DFT results

DFT-PBEsol gives MgCdHgSe3 (space group Imm2) a lowest zone-center optical phonon frequency (negative if imaginary) of 27.95 1/cm, a κl,avg (300 K) of 1.618 W/m·K and an isotopically pure lattice thermal conductivity κ_pure at room temperature, averaged over x, y and z of 1.637 W/m·K.
DFT-PBEsol gives Zn5SSe2Te2 (space group R3m) a lowest zone-center optical phonon frequency (negative if imaginary) of 31.69 1/cm, a κl,avg (300 K) of 8.559 W/m·K, a lattice thermal conductivity κ⊥ (normal to c) at room temperature of 9.668 W/m·K and an isotopically pure lattice thermal conductivity κ_pure at room temperature, averaged over x, y and z of 8.859 W/m·K.